Compound & Theory & Remark & Arrhenius activation energy for diffusion along [001], including any point-defect formation term [eV] & Arrhenius activation energy for diffusion along [1$\bar{2}$0], including any point-defect formation term [eV] & Activation energy difference relative to bulk diffusion, along the easiest direction [eV] & E$_{a}$,gb(min) − E$_{a}$,bulk + ΔE$_{seg}$ [eV] \\
\hline
diffusion of Al along the fcc Cu Σ5 (210)[001] symmetric tilt GB & PBEsol & the same calculation in r2SCAN missed its lab check & 0.88 & 0.88 & -1.10 & -1.30 \\